Calculated properties

A vacancy of Ti next to interstitial H in anatase TiO2 (I41/amd) (charge -3) was studied in r2SCAN meta-GGA (remark: such values missed their lab check, which had only other elements), where its ΔE<sub>B</sub>(Ti 2p) w.r.t. perfect bulk (initial-state approx., 1 atom, 4.1 Å from defect center) equals -0.58 eV and its ΔE<sub>B</sub>(Ti 2p) w.r.t. perfect bulk (initial-state approx., 1 atom, 4.3 Å from defect center) equals -0.56 eV.